Computed values

An ordered monolayer of the aminosilane C22H49NSi (O-H* + R-SiMe2(NMe2) → O-SiMe2R* + HNMe2, R = octadecyl) on α-Al2O3(0001) (hydroxylated, 15.3 μ-OH/nm²) (Γ = 2.04 molecules nm⁻², 2/cell) was studied in rev-vdW-DF2 (remark: this kind of calculation missed its lab check), where its ML thickness (top atom of uncoated substrate to top atom of film, leaving out H) equals 11.8 Å.

Within transition-state theory with Eckart tunneling on r²SCAN-D4//ωB97X-D3(BJ), the gas-phase reaction Al(CH3CH(CH3)O)(CH3)2 + SiH(OSiH3)3 → AlH(CH3CH(CH3)O)(CH3) + Si(CH3)(OSiH3)3 (second reactant: a molecular model of a hydride; surface modeled: silica) (remark: not checked against measurements) is found to have a base-10 logarithm of the limiting high-pressure rate constant k∞ in cm³ molecule⁻¹ s⁻¹ at 100 °C of -28.8, a base-10 logarithm of the limiting high-pressure rate constant k∞ in cm³ molecule⁻¹ s⁻¹ at 200 °C of -26.4, a base-10 logarithm of the limiting high-pressure rate constant k∞ in cm³ molecule⁻¹ s⁻¹ at 300 °C of -24.8 and a base-10 logarithm of the limiting high-pressure rate constant k∞ in cm³ molecule⁻¹ s⁻¹ at 400 °C of -23.7.

Within r²SCAN on r²SCAN+rVV10 geometries, a surface O atom (bonded to Si, and to Hf of the adsorbate; 0.4 Å below the adsorbate-free surface's top heavy atom) beside the adsorbed product of the step Hf-O-H* + SiMe3(NMe2) → Hf-O-SiMe3* + HNMe2 (earlier: HfCl4 binds at O-H and loses Cl as HCl, then H2O replaces the grafted group's Cl with OH, releasing HCl (three times)) on (101) face of alpha-cristobalite SiO2 carrying 4.9 hydroxyls per square nanometre as single silanols (surface concentration Γ = 0.61 nm⁻²) (remark: the product may have lower forms) is found to have an atoms-in-molecules (AIM) charge on O in the ground state of -1.45 e and a Q_Bader of O (final state, incl. core-hole charge) of -0.83 e.

dissociation of adsorbed SiHF3 into SiF3* and H* on Si-terminated CoSi2(111) was studied in harmonic transition-state theory on rev-vdW-DF2 (remark: this method missed its lab check on barriers; DFT didn't follow the whole path), where its base-10 logarithm of the forward reaction rate constant in s⁻¹ at 200 °C equals 6.5, its base-10 logarithm of the forward reaction rate constant in s⁻¹ at 300 °C equals 7.4, its base-10 logarithm of the forward reaction rate constant in s⁻¹ at 400 °C equals 8.1, its 300 °C reverse rate constant per site at unit coverages, log10(k/s⁻¹) equals -0.2 and its log10 of the reaction probability per incident gas molecule at 300 °C equals -6.2.

CH2N(ads) → HCN(ads) + H(ads) on RhAl(110) with mixed Al/Rh termination was studied in optB88-vdW//rev-vdW-DF2 (remark: not checked against measurements), where its ΔEr (each adsorbed species calculated separately) equals 0.34 eV.

an adlayer of dmap on Ni(111) (1.32 nm² cell, dmap: 1-dimethylamino-2-propoxide) was studied in r²SCAN+rVV10//rev-vdW-DF2 (remark: not checked against measurements), where its mean formation energy per adsorbate at 0.8 per nm², referenced to CH4(g), H2O(g), NH3(g) and H2(g) equals 3.01 eV, its mean formation energy per adsorbate at 1.5 per nm², referenced to CH4(g), H2O(g), NH3(g) and H2(g) equals 3.11 eV, its mean formation energy per adsorbate at 2.3 per nm², referenced to CH4(g), H2O(g), NH3(g) and H2(g) equals 3.25 eV, its mean formation energy per adsorbate at 3.0 per nm², referenced to CH4(g), H2O(g), NH3(g) and H2(g) equals 3.73 eV and its mean formation energy per adsorbate at 3.8 per nm², referenced to CH4(g), H2O(g), NH3(g) and H2(g) equals 3.96 eV.

Substitutional N (N_Si) in the off-centre configuration in RhSi (Pnma) was studied in r²SCAN, where its relaxation volume V_rel calculated with a supercell of 192 lattice sites equals -1.7 Å3, its shortest defect–Si distance equals 1.87 Å, its N defect-atom offset from the site center, Δr equals 0.89 Å and its net atomic charge of the N defect atom from Bader analysis equals -1.67 e.

Within r²SCAN with semicore states, an O atom (bonded to 2 Ga and 2 Zn at 1.90 to 2.14 Å) in amorphous phase of In-Ga-Zn-O with 1:2:1 cation stoichiometry (defect-free, melt-quenched sample 2) (remark: such values missed their lab check; a learned potential made the glass) is found to have a C_Q(¹⁷O) of -2.82 MHz.

The Cu_i defect in cubic Dy2O3 was studied in r²SCAN (remark: this charge state isn't settled), where its d_min(Cu–O), q = +3 equals 2.10 Å, its d_min(Cu–O), q = +2 equals 2.01 Å, its d_min(Cu–O), q = 0 equals 1.93 Å, its d_min(Cu–O), q = -1 equals 2.09 Å and its d_min(Cu–O), q = -2 equals 2.12 Å.

Within r²SCAN, an In atom (bonded to 5 O; 2.15 Å from the defect) at an O vacancy (charge +2; the missing O was bonded to 2 In, 1 Ga and 1 Zn; nearest metals In at 2.1 Å, Zn at 2.4 Å, Ga at 2.4 Å, In at 2.7 Å and In at 3.5 Å) in amorphous phase of In-Ga-Zn-O with 2:1:1 cation stoichiometry (remark: such values missed their lab check, which had only other elements; a learned potential made the glass; the structure isn't a minimum in HSE06) is found to have a ¹¹⁵In quadrupolar coupling constant C_Q of 135 MHz and a quadrupolar asymmetry parameter ηQ of 0.71.

The Fe_Zr defect in ordered Hf0.5Zr0.5O2 (Cmmm) was studied in DD-RSH-CAM (remark: this charge state isn't settled), where its d_min(Fe–O), q = +2 equals 1.93 Å, its off-center displacement of Fe (charge state +2) equals 0.00 Å, its d_min(Fe–O), q = +1 equals 1.93 Å, its off-center displacement of Fe (charge state +1) equals 0.24 Å, its d_min(Fe–O), q = -2 equals 2.14 Å and its off-center displacement of Fe (charge state -2) equals 0.00 Å.

wurtzite AlN with Sr on 8.33% of the cation sites and Sn on 8.33% of the cation sites (stress-free, one quasi-random Al40Sr4Sn4N48 cell) was studied in HSE06 (remark: not checked against measurements), where its unit-cell parameter a equals 3.205 Å and its cell length c equals 5.125 Å.